{"compound": "adsorbate-free Pt (111) facet", "system": "surface Pt atom (bonded to 9 Pt, and to O of the adsorbate; level with the adsorbate-free surface's top heavy atom; one of 6 alike) beside reacted O3 (split into O2 (on Pt) and O (on Pt)), adsorbate coverage of 0.94 per nm²", "method": "r2SCAN+rVV10", "remark": "other products may be lower", "minimum Pt–Pt bond length [Å]": 2.70, "longest Pt–Pt bond length [Å]": 3.06, "surface–adsorbate Pt–O bond length [Å]": 2.14}